Computed values

[r2SCAN meta-GGA] Zn atom occupying an W site in amorphous Ru46W28N26, site average (remark: not checked against measurements; a learned potential made the glass; other atoms move most in some hops; some hops end in hardly any well; only 2 sites gave a value; sites were chosen for an easy hop of the host's atom): barrier to hop into a neighbouring W vacancy = 0.62 eV
[r2SCAN meta-GGA] B on W's site in amorphous Ta40W35Si25, mean over sites (remark: not checked against measurements; a learned potential made the glass; some hops don't start from their lowest state; only 2 sites gave a value; sites were chosen for an easy hop of the host's atom): barrier to hop into a neighbouring W vacancy = 1.02 eV
[r2SCAN meta-GGA] Li atom occupying an W site in amorphous W2C, site average (remark: not checked against measurements; a learned potential made the glass; only 1 site gave a value; sites were chosen for an easy hop of the host's atom): barrier to hop into a neighbouring W vacancy = 0.20 eV, activation energy of the vacancy hop relative to W's own (barrier difference less binding) = 0.28 eV